formula & space group & case & functional & remark & result \\
\hline
Co8Nb2TaTi & No. 156 & - & r2SCAN meta-GGA & doubtful & density of states within about 0.4 eV of the Fermi energy 1.218 states/eV per atom; spin polarization around the Fermi energy -19.62 %; largest single-site spin moment (m_max) 1.748 μB \\
PbRh3 & No. 69 & - & MS2 & - & density of states within about 0.4 eV of the Fermi energy 1.040 states/eV per atom \\
CrN2Ti & No. 164 & cobalt atom occupying a chromium lattice site (Co_Cr) (site 2 of 2), 1/12 substitution & DFT (PBEsol) & not the ground state & density of states within about 0.4 eV of the Fermi energy 0.618 states/eV per atom; spin polarization around the Fermi energy 34.77 %; M_tot per cell 27.1 μB; largest single-site spin moment (m_max) 2.130 μB \\
Pt5SSe5Te4 & No. 156 & antimony atom occupying a selenium lattice site (Sb_Se) (site 4 of 5), 1/15 substitution & r²SCAN-L & - & density of states within about 0.4 eV of the Fermi energy 0.343 states/eV per atom \\
Ir2LaTi2 & No. 139 & neutral iridium monovacancy (V_Ir), 25 atoms/cell & HSE06 hybrid DFT & - & density of states within about 0.4 eV of the Fermi energy 0.771 states/eV per atom \\
ordered In0.5Al0.5Se & No. 140 & tellurium atom occupying a selenium lattice site (Te_Se), 1/16 substitution & HSE06 hybrid DFT & - & density of states within about 0.4 eV of the Fermi energy 0.096 states/eV per atom \\
Sn5Sr3 & No. 63 & - & DFT-LDA & - & density of states within about 0.4 eV of the Fermi energy 0.414 states/eV per atom \\
Ag2CaGe2 & No. 139 & - & AM05 & - & density of states within about 0.4 eV of the Fermi energy 0.319 states/eV per atom \\